Computed values

formula; space group; theory; mean bond length at the Nb site for 6-fold coordination [angstrom]
BiNbO4; P2/c; DFT-r2SCAN; 2.021